Compound & Space group & Case & Functional & Remark & Result & lab value \\
\hline
RuFe3Pb4 & R3 & - & DFT (PBE) & - & DOS near EF (about ±0.2 eV) 0.605 states/eV per atom; spin polarisation in the vicinity of the Fermi level -26.44 %; maximum local spin moment 2.544 μ_B & - \\
titanium trichloride (TiCl3) & - & 2D slab & r2SCAN meta-GGA & - & DOS near EF (about ±0.2 eV) 0.826 states/eV per atom; spin polarisation in the vicinity of the Fermi level 100 %; maximum local spin moment 0.786 μ_B & - \\
Pb3GeSn2 & P3m1 & - & r2SCAN meta-GGA & - & DOS near EF (about ±0.2 eV) 0.178 states/eV per atom & - \\
MnFe2Co & P-6m2 & - & DFT (PBEsol) & doubtful & DOS near EF (about ±0.2 eV) 1.150 states/eV per atom; mean Fermi speed 3.030 10⁵ m/s; spin polarisation in the vicinity of the Fermi level -10.68 %; maximum local spin moment 1.242 μ_B & - \\
Mo3RuPt2Si3 & P3m1 & on the lattice of Mo3RuNi2Si3 & DFT (PBE) & - & DOS near EF (about ±0.2 eV) 0.309 states/eV per atom & - \\
RhAl3 & Pm-3m & -1% uniaxial strain along [111] & rev-vdW-DF2 & - & DOS near EF (about ±0.2 eV) 0.315 states/eV per atom; mean Fermi speed 6.303 10⁵ m/s; strain energy per atom 0.623 meV/atom; uniaxial tensile stress (negative in compression) -1.450 GPa & - \\
ScTe & P63/mmc & - & DFT (PBEsol) & - & DOS near EF (about ±0.2 eV) 0.527 states/eV per atom & - \\
ordered Ta1.5Nb1.5Ge & R32 & -1.5% [0001] uniaxial strain & DFT (PBE) & - & DOS near EF (about ±0.2 eV) 1.194 states/eV per atom & - \\
Pt2RuNiSi4 & Pm & under 12 GPa pressure & DFT (PBE) & - & DOS near EF (about ±0.2 eV) 0.326 states/eV per atom & - \\
Nb4MoN5 & R-3m & under 10 GPa pressure & DFT (PBEsol) & doubtful & DOS near EF (about ±0.2 eV) 0.470 states/eV per atom & - \\
Hf2TaNbN4 & P-6m2 & - & DFT-LDA & - & DOS near EF (about ±0.2 eV) 0.344 states/eV per atom & - \\
CrHfF6 & Fm-3m & - & DFT (PBE) & - & DOS near EF (about ±0.2 eV) 0.550 states/eV per atom; spin polarisation in the vicinity of the Fermi level 100 %; maximum local spin moment 3.235 μ_B & - \\
TaMoN & P3m1 & - & revPBE & - & DOS near EF (about ±0.2 eV) 0.655 states/eV per atom; mean Fermi speed 5.251 10⁵ m/s & - \\
AlW & Cmm2 & - & PW91 & - & DOS near EF (about ±0.2 eV) 0.491 states/eV per atom & - \\
SbNbP2Cl2 & P3m1 & - & DFT-LDA & - & DOS near EF (about ±0.2 eV) 0.560 states/eV per atom & - \\
NiFe & Pm-3m & - & WC & - & DOS near EF (about ±0.2 eV) 1.537 states/eV per atom; mean Fermi speed 2.489 10⁵ m/s; spin polarisation in the vicinity of the Fermi level -81.13 %; maximum local spin moment 2.733 μ_B & Fe0.5Ni0.5 (alloy, Fm-3m): ordered moment = 2.54 μB (single crystal, for Fe, 300 K, disordered, neutron scattering) \\
B2 TiRu & Pm-3m & - & r2SCAN meta-GGA & - & DOS near EF (about ±0.2 eV) 0.237 states/eV per atom; mean Fermi speed 6.662 10⁵ m/s & - \\
Sc6HgAlC2 & P4/mmm & -2.25% (001) biaxial strain & DFT-LDA & - & DOS near EF (about ±0.2 eV) 0.677 states/eV per atom & - \\
PdCo3Si2 & P-3m1 & under 3 GPa pressure & DFT (PBE) & - & DOS near EF (about ±0.2 eV) 0.652 states/eV per atom; spin polarisation in the vicinity of the Fermi level -15.88 %; maximum local spin moment 0.522 μ_B & - \\
PtAuZn2Ge2 & R3m & - & r2SCAN meta-GGA & - & DOS near EF (about ±0.2 eV) 0.363 states/eV per atom & - \\
IrRhNiAl3 & P3m1 & - & vdW-DF-cx & - & DOS near EF (about ±0.2 eV) 0.538 states/eV per atom & - \\
VSeTe & P-6m2 & -3.6% biaxial strain parallel to (0001), zero out-of-plane strain & rev-vdW-DF2 & - & DOS near EF (about ±0.2 eV) 0.768 states/eV per atom; spin polarisation in the vicinity of the Fermi level -20.28 %; maximum local spin moment 0.736 μ_B; strain energy per atom 24.22 meV/atom; mean in-plane stress (negative in compression) -4.952 GPa & - \\
Ba2RuNbO6 & P4/mmm & +3% (001) biaxial strain & LDA (VWN) & - & DOS near EF (about ±0.2 eV) 0.396 states/eV per atom; spin polarisation in the vicinity of the Fermi level -18.47 %; maximum local spin moment 0.707 μ_B & - \\
L11 CuPt & R-3m & on the lattice of NiPt & vdW-DF-C09 & - & DOS near EF (about ±0.2 eV) 0.421 states/eV per atom; mean Fermi speed 7.420 10⁵ m/s & - \\